First-principles data

formula; case; theory; remark; total energy minus the energies of bulk wurtzite (B4, P63mc) and isolated H2O at 0 K [meV per cation]; E_parent − E_wurtzite, wurtzite being P63mc [meV per cation]
a free-standing (100) film of 6 cation layers cut from body-centred tetragonal (P42/mnm) GaN; indexed on a 5.5 × 5.5 × 3.2 Å cell, 2×1 cell, with 4 H2O taken up on each face per 35 Å² cell; one-shot HSE06 on r²SCAN+rVV10 orbitals and geometries; not checked against measurements; -98.3; 104.0